Computed values

We ran HISS on V_W^{0} (site 1 of 3) in TaNb2W3C3 (#156) (36-atom supercell) and found that its density of electronic states g(E) within roughly 0.4 eV on either side of the Fermi level is 0.285 states/eV per atom. When V_O^{0} (next to 2 Ti) in Sr3NbTi2O9 (#164) (30-atom supercell) is calculated with GAM, the density of electronic states g(E) within roughly 0.4 eV on either side of the Fermi level is 0.345 states/eV per atom. When V_Sc^{0} in ScCo2 (#227) (24-atom supercell) is calculated with BEEF-vdW, the density of electronic states g(E) within roughly 0.4 eV on either side of the Fermi level is 1.165 states/eV per atom, the DOS spin polarization near E_F is -55.63 %, the total magnetic moment per cell is 16.58 Bohr magnetons and the highest spin magnetic moment among all atomic sites is 1.439 Bohr magnetons. When Sr2CaIr (Pnma) is calculated with MS-B86bl, the density of electronic states g(E) within roughly 0.4 eV on either side of the Fermi level is 0.540 states/eV per atom. We ran SG4 on Al_Sn in NiAs-type SnCu (1 in every 16 substituted) and found that its density of electronic states g(E) within roughly 0.4 eV on either side of the Fermi level is 0.289 states/eV per atom. We ran r²SCAN on Ni substituting for Mn in CaMn4Al8 (I4/mmm) (12.5% Ni) and found that its density of electronic states g(E) within roughly 0.4 eV on either side of the Fermi level is 0.476 states/eV per atom, its DOS spin polarization near E_F is -37.07 %, its total magnetic moment per cell is 20.03 Bohr magnetons and its highest spin magnetic moment among all atomic sites is 3.126 Bohr magnetons. When Sc6NiGa2 (#189) is calculated with GGA-PBEsol, the density of electronic states g(E) within roughly 0.4 eV on either side of the Fermi level is 1.297 states/eV per atom, the DOS spin polarization near E_F is 5.14 % and the highest spin magnetic moment among all atomic sites is 0.177 Bohr magnetons. When Se_S (site 1 of 4) in ZrWMo2S8 (#187) (1 in every 24 substituted) is calculated with LDA (VWN) (remark: doubtful: the cells may differ in a second way, such as a distortion that only some of them made, so their differences needn't come from the stated change), the density of electronic states g(E) within roughly 0.4 eV on either side of the Fermi level is 0.122 states/eV per atom.